{"compound": "CaRhF7", "space_group": "P21", "method": "r2SCAN", "volume [Å³ per atom]": 14.6}